First-principles data

GGA-PBEsol run on ZrSi6C3Ge4 (Imm2) finished: V/N = 16.4 A^3/atom
r²SCAN run on GaAl4P4As (I-4) finished: C13 = 63.98 GPa, C33 = 134.7 GPa, C44 = 66.59 GPa, Poisson's ratio (Hill) = 0.253, Vickers hardness H_V from an empirical formula = 7.815 GPa, longitudinal sound velocity v_l (polycrystalline) = 7.236 km s⁻¹
MGGAC run on As4Se2S3 (C2/c), -2.4% uniaxial strain along [100] finished: E_onset (α = 10 μm⁻¹) = 2.291 eV, optical reflectivity at a wavelength of 589 nm = 30.37 %, refractive index n (λ = 589 nm) = 3.413, refractive index n (λ = 193 nm) = 2.078, absorption index k at 193 nm = 1.775
GGA-PBEsol run on RbLiH2Br2Cl2 (P1) (remark: doubtful: it relaxed to a cell whose proportions differ from the given one's by over 8%) finished: V/N = 24.8 A^3/atom
r²SCAN+SOC run on BaAgAl2 (R-3m) finished: formation energy per atom = -0.24 eV per atom
MACE-MPA-0 (machine-learned potential) run on Co3Pd2Pt3 (P3m1) finished: G_Hill = 69.81 GPa, Hill Young's modulus E_H = 187.7 GPa, C11 = 330.1 GPa, C12 = 169.1 GPa, C13 = 123.4 GPa, C33 = 322.7 GPa
SevenNet-l3i5 (machine-learned potential) run on Ti2Nb2CoAl7 (Imm2) finished: formation energy per atom = -0.43 eV per atom
DFT-LDA run on KHCl2 (P21/m) (remark: doubtful: it includes the strain energy of another functional's geometry) finished: formation energy per atom = -1.42 eV per atom